With r2SCAN molecular dynamics, we obtain for the recoil ejection of Mo from the surface of initially clean Mo(100) with 10.1 F atoms added per nm² (one trajectory following a 9.609 eV push of Mo directly away from the surface along its normal, 9 Mo-Mo and 2 Mo-F bonds holding it, 1.43 Å beneath the uppermost atom, 0.79 nm² cell at 0 K) a rise in potential energy 13.73 fs into the simulation of 1.88 eV, a rise in potential energy 26.35 fs into the simulation of 2.24 eV, a rise in potential energy 43.23 fs into the simulation of 3.84 eV, a rise in potential energy 61.49 fs into the simulation of 5.19 eV, a rise in potential energy 77.41 fs into the simulation of 5.22 eV and a rise in potential energy 97.03 fs into the simulation of 5.63 eV.
With r2SCAN molecular dynamics, we obtain for the recoil ejection of SiO from the surface of Si₀.₅Ge₀.₅(100)-(2×1) with one H on each dimer atom, then O added at 13.1 per nm² (whole SiO group kicked away from the surface along its normal, ligands shared with neighbours included, 3 Si-O and 1 O-Si surface bonds, Si 4.83 Å below the topmost atom, 1.22 nm² slab cell at 0 K, single trajectory, 22.4 eV recoil) a rise in potential energy 5.53 fs into the simulation of 3.43 eV, a rise in potential energy 11.58 fs into the simulation of 8.57 eV, a rise in potential energy 18.76 fs into the simulation of 11.69 eV, a rise in potential energy 28.63 fs into the simulation of 12.54 eV, a rise in potential energy 38.99 fs into the simulation of 13.16 eV and a rise in potential energy 50.54 fs into the simulation of 14.06 eV.
Calculations on the recoil ejection of ZnF from the surface of reconstructed OH-terminated amorphous InGaZnO₄ surface with 5.2 HF/nm² added (Zn at z_top − 3.80 Å (z_top = highest atom), ZnF kicked as one unit along the outward normal with its shared ligands, bonded to the surface via 3 Zn-O, 1 Zn-F and 1 F-Zn, A = 1.16 nm², T = 0 K, 10.98 eV recoil, single trajectory) with r2SCAN molecular dynamics (remark: may be off, as the trajectory didn't conserve energy well; a learned potential made the glass) yield a rise in potential energy 10.3 fs into the simulation of 0.83 eV, a rise in potential energy 22.3 fs into the simulation of 2.46 eV, a rise in potential energy 34.3 fs into the simulation of 3.67 eV, a rise in potential energy 48.05 fs into the simulation of 4.65 eV, a rise in potential energy 64.29 fs into the simulation of 5.36 eV and a rise in potential energy 80.79 fs into the simulation of 5.52 eV.
Calculations on the recoil ejection of SiCl3 from the surface of α-quartz SiO2(0001) with 9.7 geminal silanols per nm², then modified (OH replaced by Cl: 9.7 per nm²) (kick along the outward normal to the group SiCl3 as a whole, which has 1 Si-O bond to the surface and whose Si lies 1.94 Å below the highest atom, 1.44 nm² cell at 0 K, one trajectory after a recoil of 15.58 eV) with r2SCAN molecular dynamics yield a rise in potential energy 218.84 fs into the simulation of 8.42 eV, a rise in potential energy 269.05 fs into the simulation of 9.79 eV, a rise in potential energy 317.05 fs into the simulation of 8.92 eV, a rise in potential energy 364.71 fs into the simulation of 8.10 eV and a rise in potential energy 409.71 fs into the simulation of 8.76 eV.
With r2SCAN molecular dynamics, we obtain for the recoil ejection of H3O from the surface of HfO₂(-111) (monoclinic), bare slab with 10.7 HBr per nm² added (0 K, 1.31 nm² cell, one trajectory, 6.125 eV kick of H₃O as one unit along the outward surface normal, not covalently bound, O 1.57 Å beneath the topmost atom) a rise in potential energy 50.57 fs into the simulation of 2.27 eV, a rise in potential energy 58.52 fs into the simulation of 2.72 eV, a rise in potential energy 68.17 fs into the simulation of 3.12 eV and a rise in potential energy 76.78 fs into the simulation of 3.34 eV.
With r2SCAN molecular dynamics, we obtain for the recoil ejection of SiF from the surface of initially bare Si(100), with buckled dimers (p(2×2)), then modified (added HF: 1.7 per nm²) (kick along the outward normal to the group SiF as a whole, which has 3 Si-Si bonds to the surface and whose Si lies 1.50 Å below the highest atom, 1.18 nm² cell at 0 K, one trajectory after a recoil of 8.453 eV) a rise in potential energy 101.8 fs into the simulation of 6.46 eV, a rise in potential energy 127.3 fs into the simulation of 6.63 eV and a rise in potential energy 157.3 fs into the simulation of 6.83 eV.
Calculations on one impact of a neutral 50 eV Ar atom on Cu(111) without adsorbates (30° off-normal incidence, aimed along a line 0.44 Å from one top-layer Cu atom and 1.77 Å from another, substrate temperature 0 K, depths relative to the highest substrate atom, negative above it) with r2SCAN molecular dynamics (remark: one trajectory, not a mean) yield a rise in potential energy 23.6 fs into the simulation of 26.62 eV, a rise in potential energy 32.6 fs into the simulation of 8.23 eV, a rise in potential energy 48.4 fs into the simulation of 10.64 eV, a rise in potential energy 64.5 fs into the simulation of 16.64 eV, a rise in potential energy 72.5 fs into the simulation of 16.14 eV and a rise in potential energy 88.5 fs into the simulation of 18.95 eV.
With r2SCAN molecular dynamics, we obtain for one impact of a neutral 25 eV O atom on (100) face of TiN with no adsorbed species (normal incidence, aimed 0.1 Å from the highest Ti atom, along a line passing 0.10 Å from Ti 0.2 Å below the top and 0.10 Å from N 2.2 Å below the top, slab at 0 K, depths measured down from the host's highest atom, negative above it) (remark: the pseudopotentials make the closest collision's repulsion too high; one trajectory, not a mean) a rise in potential energy 23.7 fs into the simulation of 3.98 eV, a rise in potential energy 65.3 fs into the simulation of 7.72 eV and a rise in potential energy 148.9 fs into the simulation of 6.20 eV.